Simulation summary

O3RbW [Pm-3m, #221] | DFT (LDA) | DOS near EF (about ±0.4 eV) 0.198 states/eV per atom
Pt4Ag4MgPb3 [Pmm2] | LAK | DOS near EF (about ±0.4 eV) 0.454 states/eV per atom
CoNi2Si6 [Immm, #71], point defect Ni_i^{×}, 36-atom supercell | DFT-PBE | DOS near EF (about ±0.4 eV) 0.204 states/eV per atom
MnP-type NiSi [Pnma], Ga substituting for Si, 1 in 16 | DFT-PBE | DOS near EF (about ±0.4 eV) 0.289 states/eV per atom
α-Fe | DFT-PBE | DOS near EF (about ±0.4 eV) 0.927 states/eV per atom | near-EF spin polarization 33.92 % | maximum site-projected spin moment 2.198 μB [observed: ordered moment 2.18 μB (for Fe, net of 3d and 4s parts, neutron diffraction)]
dhcp Al | DFT (r2SCAN) | DOS near EF (about ±0.4 eV) 0.338 states/eV per atom
Al18Ta4TiW [Cmmm, #65], point defect V_Ta^{×} (site 2 of 2), 48-atom supercell | DFT-PBEsol | DOS near EF (about ±0.4 eV) 0.239 states/eV per atom
Janus PtSSe [P3m1, #156], point defect Cl_S, 1 in every 9 substituted | optB88-vdW | DOS near EF (about ±0.4 eV) 0.247 states/eV per atom
AlV [P-6m2, #187], point defect Al_V^{×}, 36-atom supercell | DFT-PBE | DOS near EF (about ±0.4 eV) 0.805 states/eV per atom
Na6TlBi [R-3m], neutral Tl vacancy, 32-atom cell | DFT-PBE | DOS near EF (about ±0.4 eV) 0.343 states/eV per atom
AgAuCa2Sb4 [P-4m2, #115] | DFT (r2SCAN) | DOS near EF (about ±0.4 eV) 0.488 states/eV per atom
B20 AlPt, point defect Al_Pt^{×}, 32-atom supercell | SCAN | DOS near EF (about ±0.4 eV) 0.171 states/eV per atom
C4Nb2TaTi [P2/m, #10], point defect Hf_Nb (site 1 of 2), with 12.5% hafnium | RPBE | DOS near EF (about ±0.4 eV) 0.324 states/eV per atom
LaNiSi [I41md] | DFT (LDA) | DOS near EF (about ±0.4 eV) 0.776 states/eV per atom
CMoNTi [P3m1, #156], point defect Si_C (site 2 of 2), 1 in every 8 substituted | DFT-PBEsol | DOS near EF (about ±0.4 eV) 0.494 states/eV per atom
Li5Bi [R32], neutral Bi vacancy, 24-atom cell | SCAN | DOS near EF (about ±0.4 eV) 0.396 states/eV per atom
PdPt3Si2 [Amm2, #38] | DFT-PBEsol | DOS near EF (about ±0.4 eV) 0.189 states/eV per atom
delta-H2Ti [Fm-3m, #225] | DFT-PBEsol | DOS near EF (about ±0.4 eV) 0.458 states/eV per atom
C3Ta2Zr [P-3m1, #164], point defect Ta_Zr^{×}, 24-atom supercell | RPBE | DOS near EF (about ±0.4 eV) 0.309 states/eV per atom
alpha-OSn [P4/nmm, #129], point defect Ga_Sn, 1 in every 16 substituted | DFT (LDA) | DOS near EF (about ±0.4 eV) 0.097 states/eV per atom
δ-MoN [P63mc], Se substituting for N (site 2 of 2), 12.5% Se | DFT (LDA) | DOS near EF (about ±0.4 eV) 0.428 states/eV per atom
Co4NbTi [F-43m, #216], point defect V_Ti^{×}, 24-atom supercell | DFT-PBEsol | DOS near EF (about ±0.4 eV) 1.419 states/eV per atom
Nb3AsP2 [Cm], C substituting for As (site 1 of 2), 16.7% C | DFT-PBEsol | DOS near EF (about ±0.4 eV) 0.296 states/eV per atom
As2SrZr [R-3m, #166], point defect V_Zr^{×}, 28-atom supercell | DFT-PBEsol | DOS near EF (about ±0.4 eV) 0.417 states/eV per atom
CSi3 [R-3m, #166], point defect V_Si^{×} (next to 4 Si), 32-atom supercell | DFT (r2SCAN) | DOS near EF (about ±0.4 eV) 0.136 states/eV per atom
ZnSiAsBi [R3m], P substituting for As, 1 in 7 | DFT-PBE | DOS near EF (about ±0.4 eV) 0.075 states/eV per atom
Ni4AlAs3 [P-6m2], Hg substituting for Al, 1 in 4 | DFT-PBEsol | DOS near EF (about ±0.4 eV) 0.540 states/eV per atom
N3TaV2 [P-6m2, #187], point defect O_N (next to 6 V), with 16.7% oxygen | rSCAN | DOS near EF (about ±0.4 eV) 0.252 states/eV per atom
AuZr2 [I4/mmm, #139], point defect Ga_Au, 1 in every 9 substituted | DFT-PBE | DOS near EF (about ±0.4 eV) 0.744 states/eV per atom
alpha-Cr | DFT-PBE (remark: doubtful) | DOS near EF (about ±0.4 eV) 0.756 states/eV per atom
LaPd2Sb2 [P4/nmm, #129], point defect Pb_Sb (5-fold site), with 25% lead | WC | DOS near EF (about ±0.4 eV) 0.445 states/eV per atom
Ge3W2 [I4/mmm, #139], point defect V_W^{×}, 25-atom supercell | DFT-PBE | DOS near EF (about ±0.4 eV) 0.547 states/eV per atom